crystal; space group; functional; result
Na₃InCl₆; R-3; DFT (r2SCAN); "arithmetic mean of the Voigt and Reuss shear moduli 11.32 GPa; Young's modulus E in the Hill approximation 29.49 GPa; elastic constant C11 36.36 GPa; elastic constant C12 16.18 GPa; elastic constant C13 19.51 GPa"
C₇H₆N₄Se₃; P-1; PET-MAD-S 1.6+D3(BJ) (machine-learned potential); "arithmetic mean of the Voigt and Reuss shear moduli 4.52 GPa; Young's modulus E in the Hill approximation 11.50 GPa; Hill-averaged Poisson ratio 0.271"
SrSbAsO₆; P312; DFT (PBEsol); "arithmetic mean of the Voigt and Reuss shear moduli 53.20 GPa; Young's modulus E in the Hill approximation 137.2 GPa; elastic constant C11 249.3 GPa; elastic constant C12 111.9 GPa; elastic constant C13 55.01 GPa"
Zr₂WAu; P4/mmm; MACE-MPA-0 (machine-learned potential); "arithmetic mean of the Voigt and Reuss shear moduli 51.96 GPa; Young's modulus E in the Hill approximation 137.0 GPa; elastic constant C11 226.0 GPa; elastic constant C12 109.2 GPa; elastic constant C13 90.71 GPa; elastic constant C33 140.3 GPa"